First-principles data

amorphous InGaZnO4, O atom (bonded to 1 In, 1 Ga and 2 Zn; 2.85 Å from the defect) at an O vacancy (charge 0; the missing O was bonded to 2 Ga and 1 Zn; nearest metals Ga at 1.4 Å, Ga at 1.5 Å, Zn at 2.8 Å, In at 2.9 Å and In at 3.4 Å); HSE06 on r2SCAN geometries (remark: such values missed their lab check; a learned potential made the glass; includes a lasting rearrangement of the glass); quadrupole coupling C_Q of ¹⁷O -2.54 MHz